Crystal	System	Theory	Remark	Result
Ir(CH₂CHCH₂)₂ adsorbed on the Ir (100) facet	-	RPBE//rev-vdW-DF2	the same calculation in rev-vdW-DF2 missed its lab check	E_f [reference phases: Ir(s), CH₄(g), H₂(g)] 5.88 eV
amorphous In-Ga oxide (In:Ga = 1:2)	O atom (neighbours Ga at 1.83 Å (which has 5 O), Ga at 1.86 Å (5 O), In at 2.17 Å (6 O)), defect-free, quenched sample 6, 1 eV broadening, energy scale calibrated to ZnO's measured peak	r2SCAN with a full core hole	such values missed their lab check; a learned potential made the glass	oxygen K-edge XAS onset (0.25 Mb cross-section threshold) 532.30 eV; centre of gravity of the oxygen K-edge X-ray absorption spectrum over 528–548 eV 538.99 eV; location of the 1st of 2 maxima in the O K-edge absorption cross-section 534.2 eV; O K-edge absorption peak energy (2nd of 2 peaks) 539.2 eV